{"compound": "AlH(CH3)/CoAl(110) adsorption system (Al/Co-terminated, 3.3 PF3/nm² preadsorbed)", "system": "surface cell area 0.91 nm²", "method": "optB88-vdW//rev-vdW-DF2", "remark": "the same calculation in rev-vdW-DF2 missed its lab check on clean surfaces; a bond is so stretched that an adsorbate may be little more than its pieces", "formation energy from bulk Al and gaseous CH4 [eV]": -1.72, "change in adsorption energy relative to the clean surface (positive = weaker binding) [eV]": -0.14}
{"compound": "C2(ads) on Ti5Si3(0001) with Si/Ti termination", "method": "r2SCAN+rVV10//rev-vdW-DF2", "remark": "the same calculation in rev-vdW-DF2 missed its lab check; run without spin, with rev-vdW-DF2's change with spin added; the program warned about an electronic state; an adsorbed atom has sunk below the surface", "formation energy with CH4(g) and H2(g) as reference states [eV]": 1.07}